DFT results

formula  symmetry  theory  energy spacing of the two uppermost valence bands [eV]
Fr2RbAt3  P-3m1  r2SCAN+rVV10  0.00
C6H6N4Ni  Pbcn  r2SCAN+rVV10  0.00
CsRbVS3  C2/m, monoclinic  r2SCAN+rVV10  1.25
C15H17O4P  P2_1, monoclinic  r2SCAN+rVV10  0.03
C30H30N8O6  P-1  r2SCAN+rVV10  0.00
Cs2B12H12  Fm-3  DFT-r2SCAN  0.00
Cs2Rb2P2O7  C2/m  DFT-r2SCAN  0.00
CsTbSnI6  P312, trigonal  r2SCAN+rVV10  0.79
K2Na3GaBr6  C2/m, monoclinic  r2SCAN+rVV10  1.16
C2H4Ba2F2O6S2  P2_1/c, monoclinic  r2SCAN+rVV10  0.00
K2CaCl6  C2/m, monoclinic  r2SCAN+rVV10  0.00
CsNaSb  I4/mmm, tetragonal  r2SCAN+rVV10  0.00
In2GeF6  Fm-3m, cubic  DFT-r2SCAN  0.00
C20H8S2  P2_1/c, monoclinic  r2SCAN+rVV10  0.00
AgAlSnTe4  I-4, tetragonal  r2SCAN+rVV10  0.00
K2TaNbO6  P4mm, tetragonal  DFT-r2SCAN  0.05
C18H15NO6  P-1, triclinic  r2SCAN+rVV10  0.01
Cs2PbI2Br2  I4/mmm  r2SCAN+rVV10  0.75
strontium selenate  Cmcm, orthorhombic  DFT-r2SCAN  0.00
SbO2F  Pnna, orthorhombic  DFT-r2SCAN  0.00
Na2BaPbO4  I-42m, tetragonal  DFT-r2SCAN  0.04
C4H14CdCl2N2O5S  P2_1, monoclinic  r2SCAN+rVV10  0.02
RaCa2As2  P-3m1  r2SCAN+rVV10  0.00
KLiTiTe3  P2_1/m, monoclinic  r2SCAN+rVV10  0.11